{"formula": "MgLaCuAs2", "sg": "P3m1", "xc": "HSE06", "volume per atom [Å³ per atom]": 22.5}
{"formula": "Ba2SmCu3O6", "sg": "P4/mmm", "xc": "PBEsol", "remark": "doubtful: a reported test of magnetic order or of stability may not show what is said of it", "magnetic moment [μB/atom]": 0.39}
{"formula": "wolframite indium orthoniobate", "case": "Zr_In defect, 1 in 4", "xc": "r2SCAN", "remark": "doubtful: the moment doesn't fit the electron count, so bands are partly filled on this k-mesh", "theoretical max. energy gap near EF [eV]": 3.719, "theoretical HOMO-LUMO gap [eV]": 0.000}
{"formula": "chalcopyrite GaAlAs2(110)", "case": "18.0 Å film", "xc": "mBEEF", "ionization potential (IP) [eV]": 5.58}